Calculated properties

With PBE+D3(BJ), we obtain for a freestanding sheet of monoclinic SnPtS2Se2 in No. 12 (1L) a CBM depth below vacuum of 4.7 eV.

Calculations on a freestanding sheet of ordered InSe0.5S0.5 with PBEsol (remark: doubtful) yield a CBM depth below vacuum of 4.6 eV.